First-principles data

A nanosheet of VTiTe$_{4}$ (P2/m) (2 layers) was studied in HSE06, where its theoretical VBM–CBM gap equals 0.0 eV.